First-principles data

* amorphous Ga-Zn-O with Ga:Zn = 1:5, Zn atom (bonded to 4 O at 2.00 to 2.18 Å), quenched structure 7, no defects: DFT-r2SCAN (remark: such values missed their lab check; a learned potential made the glass) ⁶⁷Zn quadrupole coupling C_Q (eQV_zz/h) 27.1 MHz, quadrupole asymmetry parameter η 0.87
* amorphous Ga-Zn oxide (Ga:Zn = 1:2), Zn atom (bonded to 4 O; 3.38 Å from the defect) at an O vacancy (charge +2; the missing O was bonded to 1 Ga and 2 Zn; nearest metals Zn at 2.0 Å, Ga at 2.0 Å, Zn at 2.2 Å, Ga at 3.2 Å and Zn at 3.2 Å): LAK on r2SCAN geometries (remark: such values missed their lab check; a learned potential made the glass; includes a lasting rearrangement of the glass) ⁶⁷Zn quadrupole coupling C_Q (eQV_zz/h) 20.1 MHz